Calculated properties

crystal & system & functional & result \\
\hline
gaseous BMe2(OPh) & name: dimethyl(phenoxy)borane & ωB97M-V//ωB97X-D3(BJ) & C 2p character of the orbital vacated on vertical ionization 86 %; O 2p character of the orbital vacated on vertical ionization 11 %; rms radius of the orbital vacated by ionization without geometry relaxation 1.9 Å \\
gaseous BH(tBu)2 & name: bis(tert-butyl)borane & ωB97M-V//ωB97X-D3(BJ) & C 2p character of the orbital vacated on vertical ionization 60 %; B 2p character of the orbital vacated on vertical ionization 19 %; H 1s character of the orbital vacated on vertical ionization 17 %; rms radius of the orbital vacated by ionization without geometry relaxation 2.2 Å \\
gaseous ScEt2(OH) & name: diethyl(hydroxo)scandium & ωB97M-V//ωB97X-D3(BJ) & C 2p character of the orbital vacated on vertical ionization 68 %; Sc 3d character of the orbital vacated on vertical ionization 14 %; H 1s character of the orbital vacated on vertical ionization 7 %; C 2s character of the orbital vacated on vertical ionization 4 %; vacated-MO fraction outside the free atoms' occupied AO shells (vertical ionization) 4 %; rms radius of the orbital vacated by ionization without geometry relaxation 2.0 Å \\